PBEsol+D3 predicts that Al3PAsSb (Imm2) has a hole effective mass (harmonic mean over directions) of 0.241 m0. PBE+D3(BJ) gives disilicon dinitride oxide (Cmc21) (P = 8 GPa) a hole effective mass (harmonic mean over directions) of 1.477 m0. PBE+D3(BJ) predicts that rock-salt AgCl (Fm-3m) has a hole effective mass (harmonic mean over directions) of 0.703 m0. r2SCAN gives NaNCO (R3m) ((0001)-plane biaxial strain: -0.75%) a hole effective mass (harmonic mean over directions) of 2.298 m0, a total energy per atom referenced to zero strain of 0.359 meV atom⁻¹ and a mean in-plane stress (negative in compression) of -0.351 GPa. r²SCAN+rVV10 gives KInTe2 (I4/mcm) a hole effective mass (harmonic mean over directions) of 0.596 m0. PBEsol predicts that AlBN2 (P3m1) (-2.25% uniaxial strain along [1-100]) has a hole effective mass (harmonic mean over directions) of 0.853 m0, a Voigt–Reuss–Hill shear modulus of 146.7 GPa, a Hill-averaged Young's modulus of 370.9 GPa, a total energy per atom referenced to zero strain of 5.093 meV atom⁻¹ and a uniaxial stress (tension positive) of -8.932 GPa. r2SCAN gives TiSiC2 (R3m) a hole effective mass (harmonic mean over directions) of 1.365 m0. PW91 gives T2-MgAl2C2 (P = 8 GPa) a hole effective mass (harmonic mean over directions) of 0.623 m0. LDA predicts that Li2O (Fm-3m) has a hole effective mass (harmonic mean over directions) of 1.332 m0. GLLB-SC gives ordered In0.5Ga0.5N (P3m1) a hole effective mass (harmonic mean over directions) of 0.339 m0. PBE+D3(BJ) predicts that cesium auride (Pm-3m) (-2.4% uniaxial deformation along [001]) has a hole effective mass (harmonic mean over directions) of 0.165 m0, a total energy per atom referenced to zero strain of 1.085 meV atom⁻¹ and a uniaxial stress (tension positive) of -0.364 GPa. LDA gives K2Mg2SbP (Imma) (remark: doubtful) a hole effective mass (harmonic mean over directions) of 0.602 m0. PBE predicts that aluminum nitride ((0001)-plane biaxial strain: +1%) has a hole effective mass (harmonic mean over directions) of 0.647 m0, a total energy per atom referenced to zero strain of 2.829 meV atom⁻¹ and a mean in-plane stress (negative in compression) of 4.311 GPa. revPBE predicts that LiPN2 (I-42d) (at 20 GPa) has a hole effective mass (harmonic mean over directions) of 1.287 m0. PBE+D3(BJ) gives gallium(III) phosphide ((001)-plane biaxial strain: -0.75%) a hole effective mass (harmonic mean over directions) of 0.217 m0. Experiment gives unstrained GaP (F-43m) a hole mass of 0.6 m_e (weighted average). PBEsol predicts that GeSi3 (R3m) has a hole effective mass (harmonic mean over directions) of 0.186 m0, a Voigt–Reuss–Hill shear modulus of 59.71 GPa, a Hill-averaged Young's modulus of 145.9 GPa, a single-crystal elastic constant C11 of 175.1 GPa and a single-crystal elastic constant C12 of 48.61 GPa. PBE+D4 gives magnesia (strained +1.5% in shear between [001] and [110]) a hole effective mass (harmonic mean over directions) of 0.909 m0, a total energy per atom referenced to zero strain of 0.958 meV atom⁻¹ and a tangential stress of 2.202 GPa. WC predicts that CsRbO6Br2 (R3m) has a hole effective mass (harmonic mean over directions) of 1.394 m0, a highest Gamma-point phonon wavenumber of the calculated cell of 743.9 1/cm and a mixing enthalpy with respect to R3m RbO3Br and R3m CsO3Br of 3.533 meV atom⁻¹. PBEsol gives YGaN2 (P-4m2) a hole effective mass (harmonic mean over directions) of 1.372 m0, a Voigt–Reuss–Hill shear modulus of 32.52 GPa, a Hill-averaged Young's modulus of 90.45 GPa, a single-crystal elastic constant C11 of 226.1 GPa and a single-crystal elastic constant C12 of 68.44 GPa. PBEsol gives In2AlP3 (I-4m2) a hole effective mass (harmonic mean over directions) of 0.207 m0, a Voigt–Reuss–Hill shear modulus of 35.91 GPa, a Hill-averaged Young's modulus of 92.58 GPa, a single-crystal elastic constant C11 of 129.9 GPa and a single-crystal elastic constant C12 of 33.79 GPa. TPSS predicts that zinc-blende boron phosphide (P = 2 GPa) has a hole effective mass (harmonic mean over directions) of 0.289 m0. r²SCAN+D4 gives Ga2AlBN4 (P-42m) a hole effective mass (harmonic mean over directions) of 0.612 m0. PBEsol gives CaPb3Te4 (Pm-3m) a hole effective mass (harmonic mean over directions) of 0.110 m0, a Voigt–Reuss–Hill shear modulus of 24.48 GPa, a Hill-averaged Young's modulus of 61.98 GPa, a highest Gamma-point phonon wavenumber of the calculated cell of 147.8 1/cm, a Poisson's ratio from the Hill-averaged bulk and shear moduli of 0.266 and a longitudinal sound velocity v_l (polycrystalline) of 3.230 km/s. AM05 gives rutile SnO2 (P42/mnm) a hole effective mass (harmonic mean over directions) of 1.463 m0.